Calculated properties

r2SCAN run on amorphous In-Ga-Zn oxide (In:Ga:Zn = 10:1:1), O atom (bonded to 2 In, 1 Ga and 1 Zn; to 3 In and 1 Ga without the defect; 3.86 Å from the defect) at interstitial H (charge -1; as a hydroxyl; nearest metals Zn at 2.5 Å, In at 2.6 Å, In at 2.8 Å, In at 2.9 Å and In at 3.3 Å) (remark: such values missed their lab check; a learned potential made the glass; it may ionize in a larger cell; metals trap two of the electrons, and in HSE06 such forms are almost never as stable as charge +1) finished: oxygen-17 quadrupolar coupling C_Q = 3.66 MHz, electric-field-gradient (EFG) asymmetry η = 0.89
r2SCAN with HSE06 band edges run on rhombohedral YOF (R-3m), cadmium-for-yttrium substitution (remark: the carriers may be the host's own; a charge may not be stable; the host's gap may be too narrow; this method missed its lab check) finished: transition level ε(1−/3−) measured from the VBM = 6.12 eV, transition level ε(1−/3−) measured down from the CBM = 0.52 eV
transition-state theory on r2SCAN+rVV10 run on W(110) clean surface, reaction AlMe* → Al* + Me* (further dissociation; following AlMe3 → AlMe2* + Me* and then AlMe2* → AlMe* + Me*; the grafted Al is bonded to four W of the surface), lateral cell area of 1.13 nm² (remark: not checked against measurements) finished: log10 of the rate constant in s⁻¹ at 100 °C = 2.1, log10 of the rate constant in s⁻¹ at 200 °C = 4.0, log10 of the rate constant in s⁻¹ at 300 °C = 5.3, log10 of the rate constant in s⁻¹ at 400 °C = 6.1
HSE06 ΔSCF run on (0001) GaN capped with Al2O3, O atom (bonded to 3 Al at 1.73 to 1.86 Å; 2.4 Å from the defect's centre; 3.4 Å into the amorphous Al2O3 from the interface at the N face (000-1) of GaN) at interstitial H (charge -1; 5.2 Å into the amorphous Al2O3 from the interface at the Ga face (0001) of GaN) in a stack (remark: atoms' shifts narrowly missed their lab check; one small model of the interface; the glass has partly ordered; atoms move off their sites) finished: core-level shift (CLS) of O 1s from its mean binding energy inside the pristine (defect-free) amorphous Al2O3 = -1.85 eV
BEEF-vdW on rev-vdW-DF2 geometries run on bare Rh(111) surface, ordered monolayer of the carboxylic acid C12H25NO2 (R-COOH → RCOO* + ½ H2, R = 11-aminoundecyl), packing density 5.36 molecules/nm², 1 per supercell (remark: not checked against measurements) finished: monolayer formation energy per molecule from the uncoated substrate and the vapor (negative values favorable) = -1.40 eV, work function Φ of the uncoated substrate = 5.36 eV
rev-vdW-DF2 run on single Pd-for-N substitution in the top atomic plane of a TiN(100) slab, relaxed Pd position: off-site finished: height of Pd relative to the top atomic plane of the clean surface = 1.33 Å, Pd displacement from the ideal lattice site = 1.33 Å, distance from the palladium atom to its nearest titanium neighbor = 2.67 Å, net Bader charge of Pd = -0.98 e, largest host-lattice atomic displacement u_max = 0.13 Å
PBEsol on r2SCAN geometries run on Y substituted at the W position in non-crystalline W2N, avg. over sites (remark: not checked against measurements; a learned potential made the glass; only 2 sites gave a value; sites were chosen for an easy hop of the host's atom) finished: energy gained on bringing a W vacancy from far away to a neighbouring site = 0.75 eV
HSE06 run on MgO, oxygen vacancy, total magnetic moment 1 μB for q = +1 and 0 μB for q = 0 (remark: such barriers missed their lab check, and real ones can be far lower) finished: ΔEb for electron capture, q = +1 (classical, from potential energy curves along the configuration coordinate) = 0.57 eV, Marcus barrier height for electron trapping at the defect with charge +1 = 0.50 eV, classical activation energy for hole capture at charge 0, from the CC diagram = 1.39 eV, Eb (Marcus), hole capture, q = 0 = 1.35 eV